| Formula | Case | Method | Remark | Result |
|---|---|---|---|---|
| rearranged model of OH-containing a-InGaZnO4 with HF adsorbed at an areal density of 3.4 nm⁻² | reaction HF(g) → HF(surface, split or whole), lateral cell area of 1.16 nm² | RPBE//r2SCAN+rVV10 | not checked against measurements; a rebuilt layer, which a real surface needn't reach; one patch of a glass that a learned potential made | average reaction energy from zero to this coverage -0.75 eV; mean reaction energy between 1.7 nm⁻² and this coverage -0.40 eV |
| α-cristobalite SiO2(101) with 4.9 Si-CH3 per nm² | C atom (in C4F6; bonded to 2 F and C) of reacted hexafluorobutadiene (turned into C5H3F6 (with CH3 from the slab, on Si)), coverage 0.61 per nm² | r2SCAN on r2SCAN+rVV10 geometries | other products may be lower | ground-state q_Bader(C) 1.18 e; final-state partial charge on C from Bader analysis, including the charge of the core hole 0.25 e; Bader electrons gained by the adsorbate upon core-hole creation (overestimates the charge transfer) 0.19 |